Simulation summary

PBEsol predicts that an ordered alloy with chromium at a site fraction x = 1/16 on the tungsten sublattice of tungsten [Im-3m, #229] (neutral W15Cr supercell, space group Pm-3m, uniaxial tension along [100], transverse stresses relaxed) (remark: not checked against measurements; earlier instabilities weren't tested) has a theoretical tensile strength, taken at the first true-stress peak of 28.9 GPa, an ε_eng at peak tensile stress of 12.5 % and a relative change in theoretical tensile strength σ_th vs. the pure host of -3.0 %. RPBE on r²SCAN+rVV10 geometries gives the short-circuited Rh/o-Hf0.5Zr0.5O2/Rh heterostructure (polar Pca2_1 phase, all layers (111)-oriented) (6 cation planes thick, ordered alloy, fcc Rh strained to fit the film, abrupt single-domain model, polarization counted from cubic fluorite, polarized from bottom to top, with one O vacancy just under cation plane 3 from the bottom (by its place in the cubic fluorite), on a site that is threefold in the bulk, one per 45 Å², neutral cell) (remark: not checked against measurements; includes a local reversal of the film's polarization; the defect may be spread over several sites; includes a change in the film far from the defect; includes a slide or shear of the stack; includes the electrode's rearranging) an uncorrected energy cost of creating a vacancy, taking O2 at 0 K as the reference state of 3.88 eV. r²SCAN molecular dynamics predicts that the recoil ejection of HfBr from the surface of reconstructed bare monoclinic HfO2(001) with O then replaced by 2 Br at 0.9 per nm² (kick along the outward normal to the group HfBr as a whole with ligands that it shared with its neighbours, which has 4 Hf-O and 1 Hf-Br bonds to the surface and whose Hf lies 1.93 Å below the highest atom, 1.06 nm² cell at 0 K, one trajectory after a recoil of 22.05 eV, the departing fragment being the kicked atoms with any ligands that hung on them, less any that have broken away) has an upward displacement of the departing fragment at t = 14.1 fs of 0.56 Å, an upward displacement of the departing fragment at t = 27.67 fs of 1.07 Å, an upward displacement of the departing fragment at t = 41.62 fs of 1.55 Å, an upward displacement of the departing fragment at t = 58.37 fs of 2.07 Å, an upward displacement of the departing fragment at t = 74.09 fs of 2.50 Å and an upward displacement of the departing fragment at t = 94.82 fs of 3.01 Å. r²SCAN molecular dynamics gives the tungsten recoil atom in tungsten disulphide (2H polytype, coordination 6 to S, 150-atom box at 0 K, r2SCAN+rVV10-relaxed lattice, recoil direction about 3° from [10-10], 65° away from a neighbour bond, impact parameter 1.4 Å relative to the W atom 2.8 Å ahead, single 35.7 eV recoil trajectory) a PKA displacement magnitude Δr(t = 8.59 fs) of 0.52 Å, a PKA displacement magnitude Δr(t = 12.48 fs) of 0.74 Å, a PKA displacement magnitude Δr(t = 18.64 fs) of 1.07 Å, a PKA displacement magnitude Δr(t = 27.71 fs) of 1.52 Å, a PKA displacement magnitude Δr(t = 43.44 fs) of 2.04 Å and a PKA displacement magnitude Δr(t = 62.55 fs) of 2.31 Å. r²SCAN+rVV10 predicts that initially bare α-Al2O3(1-102), after replacing 12.3 O per nm² by S (1.22 nm² cell) (remark: a rebuilt layer, which a real surface needn't reach) has a vacuum level shift relative to the unmodified surface, referenced to the electrostatic potential deep in the slab of 2.00 eV. r²SCAN+rVV10//rev-vdW-DF2 predicts that CHCHCHCHC* → CHCHC* + C2H2* on the Si/Ti-terminated C54-TiSi2(131) surface, indexed with a < b < c (remark: the same calculation in rev-vdW-DF2 missed its lab check; the barrier may be too low, as DFT didn't follow the whole path) has an activation energy from the adsorbed reactant of 1.17 eV. r2SCAN predicts that an ordered alloy with calcium at a site fraction x = 1/16 on the copper sublattice of copper [Fm-3m, #225] (neutral Cu15Ca cell with Im-3m symmetry, [110] tension, lateral contraction and shears free to relax) has an elastic strain energy per atom under a tensile strain of 7.5% of 12.9 meV/atom and an elastic strain energy per atom under a tensile strain of 10% of 17.7 meV/atom. PBEsol ΔSCF on r²SCAN+rVV10 geometries gives a surface Ni atom (bonded to 4 Si, and to 2 C of the adsorbate; 0.2 Å above the adsorbate-free surface's top heavy atom) beside reacted Pt(MeCp)Me3 (split into C2H6Pt (on Ni and Si), C6H7 (on Ni and Si) and CH3 (on Si)) on clean NiSi(010) slab (Miller indices referred to the Pnma cell with b shortest) (θ = 0.89 nm⁻²) (remark: its lab check passed, but had no case like this; the thin slab distorts; the surface is metastable, as it has a lower form; its calibration, in a metal, may not carry over; other products may be lower) an E_B(Ni 2p3/2) (E_F = 0, calibrated to one experimental line) of 852.96 eV. HSE06 on r²SCAN geometries gives an In atom (bonded to 7 O at 2.10 to 2.38 Å) in am-In2O3 (non-defective cell, melt-quench realization 6) (remark: such values missed their lab check, which had only other elements; a learned potential made the glass) a ¹¹⁵In nuclear quadrupole coupling constant (C_Q) of 164 MHz. HSE06 gives the Be_C–V_C center in diamond (carbon) (charge +1, spin 1/2, about Cs symmetry, nucleus: Be with 6 C at 1.95 to 2.07 Å, part of the defect, 2.03 Å from the atom with the most spin) (remark: may not be the lowest state of this charge) a p contribution to the site's PAW-sphere spin magnetisation of 0.079 electrons. HSE06 gives the Hf_Ga–V_Ga center in beta-gallium(III) oxide [C2/m, #12] (charge -1, spin 1/2, on the Ga site with 4 O at a mean 1.84 Å and the Ga site with 4 O at a mean 1.84 Å, about Cs symmetry, nucleus: O with 2 Ga at 1.98 to 1.99 Å, with the most spin) (remark: this charge is never the stable one) a principal component of A(¹⁷O) with the smallest absolute value of 88.2 MHz, a ¹⁷O HFC principal value A_ii (second largest in magnitude) of 90.8 MHz, a principal component of A(¹⁷O) with the largest absolute value of -316 MHz and a core-polarisation term of the isotropic ¹⁷O HFCC of 116 MHz. r²SCAN+rVV10 predicts that an antiparallel bilayer of CdI2-type ZnCl2 on HfS2 with its upper layer shifted 5/6 of the cell's long diagonal from AbC CbA stacking (sites lettered from the bottom, anions upper-case, strained to a shared lattice, AbC AcB at 1/3) (remark: not checked against measurements) has an E_tot − E_tot(AbC AcB stacking) of 38.11 meV per unit cell, a spacing of the atomic planes bounding the van der Waals gap of 3.412 Å and a potential step ΔV (upper minus lower vacuum) of 77.1 mV.